At the r²SCAN level, chalcopyrite AlCuSe₂ (at 300 K) shows a frequency at 50% cumulative lattice thermal conductivity of 31 cm⁻¹ and a frequency at 90% cumulative lattice thermal conductivity of 72 cm⁻¹.
According to r2SCAN+rVV10, Tl₅Se₂I (I4/mcm) has a Tl root mean square displacement (1D RMSD) at 298 K of 0.172 Å, a Se root mean square displacement (1D RMSD) at 298 K of 0.156 Å and an I root mean square displacement (1D RMSD) at 298 K of 0.161 Å.